DFT results

Within r2SCAN-L, rock-salt cadmium(II) oxide (-1% biaxial strain in the (110) plane) is found to have a N(E) within ~0.2 eV of EF of 0.160 states/eV per atom, a Fermi velocity averaged over the Fermi surface of 1.958 10⁵ m/s, a ΔE vs. the undeformed cell of 1.838 meV/atom and a direction-averaged in-plane stress σip (positive for tension) of -2.060 GPa.

manganese distannide [I4/mcm] (+2.4% uniaxial strain along [001]) was studied in SCAN, where its N(E) within ~0.2 eV of EF equals 0.476 states/eV per atom, its spin polarization ratio near the Fermi energy equals -13.19 % and its maximum local spin moment equals 2.740 Bohr magnetons. Experiment gives unstrained MnSn2 (tetragonal, I4/mcm) an ordered moment of 2.3 μB (for Mn, neutron diffraction).

Within hybrid DFT (HSE06), AlY2La3O9 [P3m1] (on the lattice of La3Y2ScO9) is found to have a computed band gap of 3.82 eV.

Within DFT (r2SCAN), ScInNa2Se4 [I-4] is found to have a formation enthalpy of -1.31 eV atom⁻¹.

Within DFT (r2SCAN), sodium hexafluorohafnate [Immm] is found to have an incompressibility of 61 GPa.

In2Ga2PSb3 [P3m1] (-1.6% biaxial strain in the (0001) plane) was studied in DFT (PBEsol), where its ΔE vs. the undeformed cell equals 5.014 meV/atom and its direction-averaged in-plane stress σip (positive for tension) equals -1.694 GPa.

chalcopyrite cadmium silicon arsenide [I-42d] (at 4 GPa) was studied in DFT (r2SCAN), where its mean atomic volume equals 22.8 Å³/atom.

MgCd3S2Se2 [Cmmm] (+1% uniaxial strain along [010]) was studied in DFT (PBEsol), where its ΔE vs. the undeformed cell equals 0.599 meV/atom and its applied uniaxial stress (σ > 0 for tension) equals 1.033 GPa.

Within PET-MAD-S 1.6 (machine-learned potential), KAgO2 [Pmmm] (-3% biaxial strain in the (001) plane, other dimensions held) is found to have a ΔE vs. the undeformed cell of 14.67 meV/atom and a direction-averaged in-plane stress σip (positive for tension) of -5.411 GPa.

Within PET-OMat-S (machine-learned potential), Ga4SbBi3 [R3m] (+1.12% shear strain between [1-100] and [0001]) is found to have a ΔE vs. the undeformed cell of 0.220 meV/atom and a stress in shear of 0.195 GPa.

AgRh5P [P4/mmm] (on the lattice of Pd5AgP) was studied in DFT (r2SCAN), where its N(E) within ~0.2 eV of EF equals 1.053 states/eV per atom.

Within DFT (PBEsol), Na4Li4HfZrO8 [P-1] is found to have a mean atomic volume of 11.9 Å³/atom.